DFT results

MgV₂F₆ (magnesium vanadium fluoride) (C2/m) / rVV10 (remark: not the ground state) / bulk modulus B0: 42 GPa
B2 ScRu (Pm-3m) / PET-OMAD-S (machine-learned potential) / bulk modulus B0: 141 GPa
HgAsP (R3m) / r²SCAN / bulk modulus B0: 24 GPa
SnEuSeTe (R3̄m) / r²SCAN / bulk modulus B0: 44 GPa
ordered In₀.₅Al₀.₅Se (Pnma) / GGA-PBEsol / bulk modulus B0: 20 GPa
ordered InAs₀.₅Sb₀.₅ (P4̄m2) / GGA-PBEsol / bulk modulus B0: 48 GPa
MoCoRh5Ga (Pmmm) / GGA-PBEsol / bulk modulus B0: 272 GPa
Cd3Mg5S6Se2 (P3m1) / MACE-MPA-0 (machine-learned potential) / bulk modulus B0: 51 GPa
Pd-Cd-In compound Pd₁₀CdIn (C2/m) / PET-OMAD-S (machine-learned potential) / bulk modulus B0: 174 GPa
ordered ZrAs₀.₅P₀.₅ (R3m) / GGA-PBEsol / bulk modulus B0: 138 GPa
Ni-Ag-Au compound Ni₈AgAu (P2/m) / GGA-PBEsol / bulk modulus B0: 200 GPa
LiMgBi (R-3m) / r²SCAN / bulk modulus B0: 32 GPa
ZrWMo₂Si₈ (zirconium tungsten molybdenum silicide) (P4/mmm) / GGA-PBEsol / bulk modulus B0: 195 GPa
Y₂S₂Te (P3̄m1) / GGA-PBEsol / bulk modulus B0: 66 GPa
Ti3Rh2NiGaAl2 (Amm2) / GGA-PBEsol / bulk modulus B0: 170 GPa
Hf3TiIr4 (Imm2) / PET-OMat-S (machine-learned potential) / bulk modulus B0: 192 GPa
Ir₆Al₂B (iridium aluminum boride) (Fm3̄m) / GGA-PBEsol / bulk modulus B0: 294 GPa
TiNiSi (titanium nickel silicide) (P4/nmm) / MACE-MPA-0 (machine-learned potential) / bulk modulus B0: 161 GPa
Nb-Al compound NbAl (P6₃/mmc) / PET-OMAD-S (machine-learned potential) / bulk modulus B0: 138 GPa
Hf₅S₃Se₅Te₂ (P3m1) / rVV10 / bulk modulus B0: 35 GPa
RuPtP (F-43m) / PET-OMAD-S (machine-learned potential) / bulk modulus B0: 245 GPa
AgIn2Ga (Cm) / PET-OMAD-S (machine-learned potential) / bulk modulus B0: 55 GPa
CdHg₂ZnTe₄ (cadmium mercury zinc telluride) (Pm) / GGA-PBEsol / bulk modulus B0: 43 GPa
Nb₇Ge (niobium germanide) (Pm3̄) / r²SCAN / bulk modulus B0: 178 GPa